First-principles data

formula & symmetry & system & method & remark & result & lab value \\
\hline
Au2GaSn2 & Cmc21 & In substituting for Ga, 1 in 6 & PBEsol & - & ΔE$_{sub}$ 0.2 eV & - \\
hexagonal Ag$_{6}$SnSb & P$\bar{6}$m2, #187 & - & r2SCAN+rVV10 & - & electronic density of states near the Fermi level (within about 0.4 eV) 0.255 states/eV per atom & - \\
cubic MgTi$_{3}$C & Pm$\bar{3}$m, #221 & Cu$_{\mathrm{Mg}}$ defect, 1/7 substitution & r2SCAN & - & ΔE$_{sub}$ -0.1 eV & - \\
tetragonal LuFe$_{2}$Si$_{2}$ & I4/mmm, #139 & (100) slab, 5.8 Å thick film & PBEsol & - & electronic density of states near the Fermi level (within about 0.2 eV) 1.173 states/eV per atom; spin polarisation in the vicinity of the Fermi level -45.26 %; largest atomic spin magnetic moment 1.370 μB & - \\
zinc-blende CdS & F-43m & - & SCAN & - & computed largest gap near E$_{F}$ 1.451 eV; computed HOMO-LUMO energy gap ΔE$_{HL}$ 1.451 eV & band gap 2.42 eV (sphalerite, 298 K) \\
monoclinic SrMg$_{7}$Al$_{5}$ & Cm, #8 & neutral Mg$_{\mathrm{Al}}$ defect (12-fold site), pure-element reservoirs, 26-atom supercell & optB86b-vdW & doubtful: it includes the strain energy of another functional's geometry & E$_{f}$ 0.0 eV & - \\
tetragonal MgC$_{2}$ & P4$_{2}$/mnm, #136 & - & HSE06 & - & computed minimum direct energy gap 4.012 eV & - \\
La2Sb & P4/nmm & (101) surface, 12.3 Å film & LDA & doubtful & electronic density of states near the Fermi level (within about 0.2 eV) 1.335 states/eV per atom & - \\
tetragonal Pd$_{4}$Fe$_{3}$Pt$_{5}$Co$_{4}$Ni$_{4}$ & I4mm, #107 & - & r2SCAN & - & electronic density of states near the Fermi level (within about 0.4 eV) 0.926 states/eV per atom; spin polarisation in the vicinity of the Fermi level -53.94 %; largest atomic spin magnetic moment 3.158 μB & - \\
tetragonal Hf$_{2}$ZrC$_{3}$ & I4/mmm, #139 & (100) slab, 9.8 Å thick film & HSE06 & doubtful: it includes the strain energy of another functional's geometry & γ$_{surf}$ 3.8 J/m^2 & - \\
tetragonal La$_{2}$Rh$_{3}$ZnP$_{4}$ & P$\bar{4}$m2, #115 & In$_{\mathrm{Zn}}$ defect, 1/4 substitution & PET-MAD-S 1.6 (machine-learned potential) & - & ΔE$_{sub}$ 0.8 eV & - \\
Mg2Sc2Co & I4/mmm & (101) surface, 12.3 Å film & LDA & - & work function Φ 3.1 eV & - \\
hexagonal CaCuBi & P6$_{3}$mc, #186 & (10$\bar{1}$0) slab, 8.0 Å thick film & r2SCAN & - & electron affinity (EA) 3.6 eV & - \\
tetragonal TaMo & P4/nmm, #129 & (100) slab, 9.6 Å thick film & r2SCAN & doubtful & electronic density of states near the Fermi level (within about 0.2 eV) 0.902 states/eV per atom & - \\
orthorhombic PdAu$_{4}$SnAs$_{2}$ & Immm, #71 & - & PET-MAD-S 1.6 (machine-learned potential) & - & Debye temperature from elastic constants 97.95 K & - \\
orthorhombic KNaC$_{2}$ & Pnma, #62 & - & r2SCAN & - & formation energy per atom 0.0 eV atom⁻¹ & - \\